formula; space group; case; functional; remark; vertical luminescence energy for conduction-band electron capture, initial defect charge -1 [eV]; E_opt (vertical), electron photoionization to the conduction band from charge -2 [eV]; vertical transition energy for radiative hole capture, initial charge state -2 [eV]; vertical hole photoionization energy of the defect in charge state -1 [eV]
polar orthorhombic HfO2; Pca2_1, #29; Vac_{Hf} defect, net magnetization 1 μB (q = -1), 0 μB (q = -2); DFT-HSE06; such energies were too low in their lab check; 2.59; 5.65; 0.44; 3.50